Calculated properties

* hexagonal dinickel germanide (P6$_3$/mmc, No. 194): r2SCAN G 51 GPa, elastic modulus 142 GPa
* rhombohedral BaZn(CO$_3$)$_2$ (R$\bar{3}$, No. 148): r2SCAN+rVV10 G 27 GPa, elastic modulus 74 GPa